Calculated properties

Formula & Space group & Case & experiment & Theory & Remark & Result \\
\hline
ordered YAs$_{0.75}$Sb$_{0.25}$ & Cmmm, orthorhombic & Ge replacing Sb (GeSb), site fraction 1/4 & - & r²SCAN & - & a 8.362 angstrom; length of lattice vector b 11.81 angstrom; unit-cell parameter c 4.164 angstrom; average distance from the impurity site to the 6 nearest atoms 2.922 angstrom; per-atom volume change ΔV/V$_0$ -1.066 % \\
Po$_2$Bi$_2$S & R-3m, rhombohedral & - & - & HSE06+D3 & - & a 4.303 angstrom; unit-cell parameter c 30.30 angstrom; density ρ 8.899 g cm⁻³; nearest-neighbor distance averaged over all atoms 3.040 angstrom; average spacing between neighboring layers 10.10 angstrom \\
L10 VIr & P4/mmm, tetragonal & Na replacing vanadium ($\mathrm{Na_{V}}$), site fraction 1/16 & - & GGA-PBEsol & - & a 2.737 angstrom; unit-cell parameter c 3.622 angstrom; average distance from the impurity site to the 12 nearest atoms 2.752 angstrom; per-atom volume change ΔV/V$_0$ 0.855 % \\
MgSb$_4$Te$_7$ & P-3m1, trigonal & Sn replacing Sb (SnSb) (site 2 of 2), site fraction 1/12 & - & r2SCAN+D3(BJ) & - & a 4.268 angstrom; unit-cell parameter c 24.02 angstrom; average distance from the impurity site to the 6 nearest atoms 3.086 angstrom; per-atom volume change ΔV/V$_0$ -0.438 % \\
HfBr2I2 & P-1 & - & - & r2SCAN+D3(BJ) & - & a 6.999 angstrom; length of lattice vector b 7.102 angstrom; unit-cell parameter c 7.920 angstrom \\
ordered Sn$_{0.375}$Ge$_{0.625}$Se$_{0.375}$Te$_{0.625}$ & Pm, monoclinic & - & - & r²SCAN & - & a 9.070 angstrom; length of lattice vector b 4.186 angstrom; unit-cell parameter c 12.35 angstrom \\
cheremnykhite (Pb$_3$Zn$_3$V$_2$TeO$_{14}$) & - & Bi replacing Pb ($\mathrm{Bi_{Pb}}$), site fraction 1/6 & - & r²SCAN & - & a 8.588 angstrom; unit-cell parameter c 5.206 angstrom; average distance from the impurity site to the 2 nearest atoms 2.295 angstrom; per-atom volume change ΔV/V$_0$ -0.764 % \\
NaSe & P3m1, trigonal & - & - & r²SCAN & - & a 9.314 angstrom; unit-cell parameter c 10.76 angstrom \\
SrZn$_2$InGa & Imm2, orthorhombic & - & - & r²SCAN & - & a 4.391 angstrom; length of lattice vector b 4.392 angstrom; unit-cell parameter c 11.33 angstrom; density ρ 6.122 g cm⁻³; nearest-neighbor distance averaged over all atoms 2.746 angstrom; shortest nearest-neighbor distance 2.499 angstrom \\
InSn$_3$ & I4/mmm, tetragonal & Ge replacing In (GeIn), site fraction 1/8 & - & r²SCAN & - & a 4.979 angstrom; unit-cell parameter c 8.664 angstrom; average distance from the impurity site to the 12 nearest atoms 3.278 angstrom; per-atom volume change ΔV/V$_0$ -0.609 % \\
L12 PdCu3 & Pm-3m & - & a = 3.662 Å (α', ordered Cu3Au type) & r²SCAN & - & a 3.672 angstrom \\
InSn$_3$Bi & P2$_1$/m, monoclinic & - & - & GGA-PBEsol & - & a 7.800 angstrom; length of lattice vector b 4.025 angstrom; unit-cell parameter c 8.735 angstrom; density ρ 8.305 g cm⁻³; nearest-neighbor distance averaged over all atoms 3.266 angstrom; β (conventional cell) 97.56 deg \\
CuSnSb$_2$ & I-42d, tetragonal & - & - & GGA-PBEsol & - & a 6.145 angstrom; unit-cell parameter c 12.28 angstrom \\
Ni5GeAs & P4/mmm & - & - & r²SCAN & - & a 3.630 angstrom; unit-cell parameter c 6.330 angstrom \\
BaY$_2$S$_3$ & P-3m1, trigonal & Br replacing S (BrS) (next to 3 Ba and 3 Y), 16.7% Br doping & - & r²SCAN & - & a 4.029 angstrom; unit-cell parameter c 10.64 angstrom; average distance from the impurity site to the 6 nearest atoms 3.262 angstrom; per-atom volume change ΔV/V$_0$ 2.973 % \\
trirutile Cr$_2$WO$_6$ & - & - & a = 4.582, c = 8.87 Å (trirutile, powder), density = 6680 kg/m³ & HSE & not the ground state & a 4.573 angstrom; unit-cell parameter c 8.875 angstrom; density ρ 6.868 g cm⁻³; nearest-neighbor distance averaged over all atoms 1.919 angstrom; shortest nearest-neighbor distance 1.896 angstrom \\